With DFT (LDA), we obtain for C10H12As2 (space group P-1, no. 2) a computed minimum vertical band gap of 2.770 eV.
With DFT (LDA), we obtain for Pt2CuPbO6 (space group Cmmm, no. 65) (remark: doubtful) a V/N of 11.9 A^3/atom.
With DFT (r2SCAN), we obtain for RuCaO4 (space group I4_1/amd, no. 141) (-3% biaxial strain parallel to (001)) a magnetization M of 0.00 μB per atom.
Calculations on Cr2PtB2 (space group Immm) with r2SCAN-L (remark: not the ground state; doubtful: it includes the strain energy of another functional's geometry) yield an E_form of -0.12 eV/atom.
With optB88-vdW+SOC, we obtain for V3TaMo2C4 (space group P-3m1, no. 164) a mean density of states in a window of roughly ±0.2 eV centred on EF of 0.600 states/eV per atom.
With DFT-PBEsol, we obtain for Pb5ZnSeTe5 (space group P3m1) a V/N of 30.8 A^3/atom.
With SevenNet-0 (machine-learned potential), we obtain for Tl3TeO3F3 (space group R3, no. 146) (remark: doubtful: it relaxed to a cell whose proportions differ from the given one's by over 8%) a single-crystal elastic constant C44 of 9.95 GPa, a ν (Hill average) of 0.434, a polycrystalline P-wave velocity of 2.079 km s⁻¹, a S-wave velocity of the polycrystalline material of 0.709 km s⁻¹ and an elastic-constant Debye temperature TD of 88.70 K.
With MACE-MPA-0 (machine-learned potential), we obtain for Sn5PbSe6 (space group C2/m, no. 12) a Hill-averaged shear modulus GH of 19.73 GPa, a polycrystalline Young's modulus (Hill) of 51.83 GPa, a ν (Hill average) of 0.313, a polycrystalline P-wave velocity of 3.397 km s⁻¹, a S-wave velocity of the polycrystalline material of 1.772 km s⁻¹ and an elastic-constant Debye temperature TD of 194.2 K.
With DFT (r2SCAN), we obtain for NbTaP2 (space group P3m1, no. 156) a mean density of states in a window of roughly ±0.2 eV centred on EF of 0.536 states/eV per atom.
With MVS, we obtain for PbTh (space group Pm-3m, no. 221) a mean density of states in a window of roughly ±0.2 eV centred on EF of 1.667 states/eV per atom.
With DFT-PBEsol, we obtain for Ni2Co3IrRu2 (space group Pmmm, no. 47) (+1.5% biaxial strain parallel to (001)) a magnetization M of 0.72 μB per atom.
With hybrid DFT (HSE06), we obtain for Y2CoIr2Ni (space group C2/m) a mean density of states in a window of roughly ±0.2 eV centred on EF of 0.633 states/eV per atom.
With MACE-MPA-0 (machine-learned potential), we obtain for PtIr3Rh4Mn4Si4 (space group P-43m, no. 215) a bulk elastic modulus of 221 GPa.
With DFT-PBEsol, we obtain for HfCuSi2 (space group P4/nmm) a bulk elastic modulus of 147 GPa.
Calculations on AlWMo4 (space group C2/m, no. 12) (+1% biaxial strain parallel to (001)) with hybrid DFT (HSE06) yield a mean density of states in a window of roughly ±0.2 eV centred on EF of 0.387 states/eV per atom, a strain energy of 4.497 meV/atom and an average in-plane stress (σxx + σyy)/2 (tensile > 0) of 4.661 GPa.
With WC, we obtain for Ga4P3F3 (space group Cm, no. 8) (remark: doubtful: the cells may differ in a second way, such as a distortion that only some of them made, so their differences needn't come from the stated change) a harmonic mean of the directional hole effective masses of 0.299 mₑ.